Simulation summary

Calculations on ordered CsAuI1.5Br1.5 (space group Fmm2, orthorhombic) with PBE+D3(BJ) (remark: doubtful: it includes the strain energy of another functional's geometry) yield an energy of mixing from CsAuBr3 and CsAuI3 in the I4/mmm structure of -1.236 meV/atom.
With PBEsol, we obtain for the (101) face of RhPb2 (space group I4/mcm, tetragonal) (8.8 Å thick) a surface energy of 0.72 J/m².
Calculations on the (100) face of In2GaSb2As (space group Imm2, orthorhombic) (8.8 Å thick) with LDA yield an electron affinity of 3.93 eV.
Calculations on the (001) surface of high-temperature clinoenstatite (MgSiO3) (space group C2/c) (4.9 Å film) with PBEsol yield a mean distance to the nearest neighbour of 1.698 Å, a distance between the film's outermost nuclei of 3.656 Å and a shortest distance between two atoms of 1.603 Å.
With HSEsol, we obtain for the (100) surface of LiCuBr2 (space group Pmn21) (6.0 Å film) an ionization potential of 6.48 eV.
With PBE, we obtain for a two-dimensional structure of 3R-tungsten disulfide (space group R3m, rhombohedral) (2-layer stack) (remark: doubtful) an electron affinity of 3.73 eV.
Calculations on the Ta_Ti defect in ordered Hf0.25Zr0.25Ti0.5Si2 (space group Cm, monoclinic) (on 1 of 4 sublattice sites) with r²SCAN+SOC yield a density of states within about 0.4 eV of the Fermi level of 0.300 states/eV per atom.
Calculations on Ni3Al5 (space group C2/m, monoclinic) with MACE-MPA-0 (machine-learned potential) yield a shear modulus (Hill average) of 57.21 GPa, a Young's modulus (Hill average) of 149.8 GPa and a Poisson's ratio (Hill average) of 0.309.
With HSE06@PBE, we obtain for the (11-20) surface of PbZnS2 (space group R3m) (3.9 Å film) a theoretical smallest direct gap of 2.884 eV.
Calculations on Ta2NbMo4 (space group Fmm2) with SevenNet-l3i5 (machine-learned potential) yield an energy of formation of -0.10 eV per atom.
With MACE-MPA-0 (machine-learned potential), we obtain for TiSnGeSiO8 (space group P1, triclinic) an elastic Debye temperature of 265.8 K.
With r2SCAN, we obtain for the (10-10) face of wurtzite mercury telluride (8.0 Å thick) a mean distance to the nearest neighbour of 2.774 Å, a distance between the film's outermost nuclei of 5.803 Å and a shortest distance between two atoms of 2.733 Å.